First-principles data

[PBEsol (partly with r²SCAN force constants) + T-matrix and Boltzmann transport] 4H-carborundum (space group No. 186), interstitial oxygen (O(i)), 4H polytype, -2 charge state, free-carrier scattering neglected, directionally averaged (remark: the same calculation in r2SCAN missed its lab check on dopants that give free carriers; the defect's scattering is probably a little low): defect concentration for a 10% reduction in lattice thermal conductivity at 300 K = 1.2e+19 per cm³, defect concentration for a 50% reduction in lattice thermal conductivity at 300 K = 1.8e+20 per cm³